HfOSe (P4/nmm, #129) by r2SCAN+rVV10 → E_form -2.65 eV atom⁻¹
NbSe2Cl2 (P-1) by r2SCAN+rVV10 → E_form -1.17 eV atom⁻¹
KLiO (P4/nmm, #129) by optB86b-vdW → E_form -1.57 eV atom⁻¹
LaYNi3 (Cmc21, #36) by r2SCAN → E_form -0.30 eV atom⁻¹
Pb2Bi2Te5 (P-3m1, #164) by r2SCAN → E_form -0.31 eV atom⁻¹ [observed: formation enthalpy = -225 kJ/mol, or -0.259 eV/atom]
LiGdOSe (R-3m, #166) by r2SCAN → E_form -2.60 eV atom⁻¹
EuGa2H2 (P-3m1, #164) by r2SCAN → E_form -0.53 eV atom⁻¹
Pb2(BF4)F3 (Cm) by HSE06+D3 → E_form -2.66 eV atom⁻¹
Y2NiRu (Fm-3m, #225) by r2SCAN → E_form -0.34 eV atom⁻¹
TbCoGe3 (I4mm, #107) by r2SCAN → E_form -0.49 eV atom⁻¹
RhBr3 (C2/m, #12) by r2SCAN+rVV10 → E_form -0.56 eV atom⁻¹ [observed: formation enthalpy = -50.4 kcal/mol (298 K)]
BeCo2O4 (P63mc, #186) by r2SCAN → E_form -1.79 eV atom⁻¹
Cs4Mo3O10(OH)2 (P-1, #2) by r2SCAN → E_form -2.07 eV atom⁻¹
MgV2B5 (R-3m, #166) by r2SCAN → E_form -0.59 eV atom⁻¹
PtIrBrCl7 (C222, #21) by r2SCAN+rVV10 → E_form -0.62 eV atom⁻¹
Sc2Ir3Ge (P63/mmc, #194) by r2SCAN → E_form -0.91 eV atom⁻¹
BaNi2Si2 (I4/mmm) by r2SCAN → E_form -0.52 eV atom⁻¹
TiTa4C5 (I4/m) by r2SCAN → E_form -0.79 eV atom⁻¹
Ca2PBr (I41/amd, #141) by r2SCAN → E_form -1.78 eV atom⁻¹
Ga2SnO4Cl2 (C2/m, #12) by r2SCAN+rVV10 → E_form -1.80 eV atom⁻¹
Mn4Cu3As4 (Pm, #6) by r2SCAN → E_form -0.27 eV atom⁻¹
RbVO2(OH)2 (Fdd2, #43) by r2SCAN → E_form -1.96 eV atom⁻¹
Ni3B12S8 (R-3m, #166) by r2SCAN → E_form -0.34 eV atom⁻¹
Ga3AlO6 (R3, #146) by r2SCAN → E_form -2.37 eV atom⁻¹
GdPt3 (P63/mmc, #194) by r2SCAN → E_form -0.98 eV atom⁻¹
LiBaH3 (Pm-3m) by r2SCAN → E_form -0.63 eV atom⁻¹
K2LiP (P63/mmc, #194) by r2SCAN+rVV10 → E_form -0.46 eV atom⁻¹
TlBF4 (I41/amd, #141) by r2SCAN → E_form -2.82 eV atom⁻¹
K2ZnH4 (Fddd, #70) by r2SCAN+rVV10 → E_form -0.28 eV atom⁻¹
Pb2BiF7 (Imm2, #44) by r2SCAN → E_form -2.53 eV atom⁻¹
antifluorite Na2Po by r2SCAN+rVV10 → E_form -0.94 eV atom⁻¹
Hg3Te2Cl2 (I213) by r2SCAN → E_form -0.54 eV atom⁻¹